Calculated properties

| Compound | Symmetry | System | Theory | Remark | Result |
|---|---|---|---|---|---|
| rhombohedral AlBN2 | #160 | (0001) in-plane biaxial strain of +1% | DFT (r2SCAN) | doubtful | directionally averaged hole effective mass (harmonic mean) 0.642 m₀ |
| monoclinic Cu2O2Pb | #15 | - | DFT (PBE) | doubtful | directionally averaged hole effective mass (harmonic mean) 1.396 m₀ |
| InAlCdO4 | R3m | on the lattice of InAlZnO4 | SCAN | doubtful | directionally averaged hole effective mass (harmonic mean) 2.561 m₀ |
| W3MoS6Se2 | Imm2 | -1% biaxial strain in the (010) plane | GFN1-xTB (tight binding) | - | directionally averaged hole effective mass (harmonic mean) 1.054 m₀; strain-induced change in total energy 2.419 meV per atom; average in-plane stress (tensile positive) -2.236 GPa |
| tetragonal N8Si5Ti | #82 | under 6 GPa pressure | DFT (LDA) | doubtful | directionally averaged hole effective mass (harmonic mean) 1.542 m₀ |
| LaTa3O9 | C2/m | +2% uniaxial strain along [010], other dimensions held | DFT (PBEsol) | doubtful | directionally averaged hole effective mass (harmonic mean) 1.624 m₀ |
| orthorhombic tridymite (O2Si) | #20 | +1% [100] uniaxial strain, lateral dimensions fixed | DFT (PBEsol) | doubtful | directionally averaged hole effective mass (harmonic mean) 2.302 m₀ |
| rhombohedral AlGa4P5 | #160 | +4.5% [11-20]/[1-100] shear strain | DFT (r2SCAN) | - | directionally averaged hole effective mass (harmonic mean) 0.261 m₀; strain-induced change in total energy 7.898 meV per atom; shear stress 2.774 GPa |
| GeSi2N4 | Pm | -3% uniaxial strain along [001] | AM05 | - | directionally averaged hole effective mass (harmonic mean) 1.183 m₀ |
| tetragonal NbO4Sc | #115 | - | DFT (r2SCAN) | - | directionally averaged hole effective mass (harmonic mean) 1.259 m₀ |
| Pb2ZrHfO6 | P4mm | - | DFT (PBE) | - | directionally averaged hole effective mass (harmonic mean) 0.610 m₀ |
| InYAl2N4 | P-42m | - | DFT (r2SCAN) | - | directionally averaged hole effective mass (harmonic mean) 1.557 m₀ |